Computed values

With r²SCAN + SOC, we obtain for electron carriers in rock salt neodymium nitride (remark: The undoped crystal's own electrons and holes change the coefficient by 10 μV/K or more up to 10¹⁸ per cm³ at 300 K, up to 10¹⁹ at 600 K and up to 10²⁰ at 900 K, and the second set's often at heavier doping and lower temperature too. Those values hang on the gap, and on giving electrons and holes the same relaxation time. r2SCAN usually makes a gap too narrow. In the DFT code and without spin-orbit coupling, HSE06 gives these bands a gap of 0.58 eV) a peak thermoelectric power factor per relaxation time at 900 K for a thermopower magnitude of 100 μV/K or more of 34 ×10¹⁰ W/(m K² s).

With r²SCAN+U and HSE06, we obtain for CoMnSc2O6 (space group #14) a static ε_r of 21.3.